First-principles data

We ran DFT-r2SCAN on the (100) PdIr3La6 surface (Amm2) and found that its surface energy is 0.6 J m⁻².